Computed values

Calculations on KLi₆AsO₆ (R3̄m, rhombohedral) with PET-OMAD-S (machine-learned potential) (remark: without LO-TO splitting) yield a top zone-centre optical mode of 627 1/cm. With Stillinger-Weber (force field), we obtain for Cd₂HgZn₂Te₅ (R3m, rhombohedral) (remark: without LO-TO splitting) a top zone-centre optical mode of 264 1/cm. Calculations on Mg₃HgSe₄ (Cmmm, orthorhombic) with DFT (PBEsol) (remark: without LO-TO splitting) yield a top zone-centre optical mode of 295 1/cm. Calculations on YScAl2N4 (R3m) with DFT (PBEsol) (remark: without LO-TO splitting) yield a top zone-centre optical mode of 704 1/cm.